Task: estimate the r2SCAN+rVV10 result for Tl₂Te₃ (dithallium tritelluride) (C2/c).
Answer: formation energy of the most stable exchange antisite pair 0.92 eV